Computed values

crystal, case, functional, remark, "lower estimate of log10 of the relative uptake rate, Cu(111) vs. SiOCH, at T = 150 °C", "lower estimate of log10 of the relative uptake rate, Cu(111) vs. SiOCH, at T = 250 °C", "orders of magnitude by which uptake on Cu(111) is faster than on SiOCH at 150 °C, upper limit", "orders of magnitude by which uptake on Cu(111) is faster than on SiOCH at 250 °C, upper limit"
"bare Cu(111) versus methylated amorphous SiO2 (a model of SiOCH), with 2.8 Si-CH3 and 1.4 OH per nm²", "initial uptake of bis(ethylcyclopentadienyl)ruthenium after the inhibitor aniline (100 Pa; a full layer wherever it stays), precursor at 10 Pa", transition-state theory on r2SCAN+rVV10 (no better than guessing on published processes), "this method missed its lab check on sticking probabilities; first steps on ideal surfaces, not a film's selectivity; one patch of a glass that a learned potential made; the limits are for a further step that takes 1 s or no time; the slab may have a lower form; this approach missed its lab check on selectivity; uptake on Cu(111) is rough; uptake on SiOCH is rough", -25.1, -17.8, -15.4, -13.1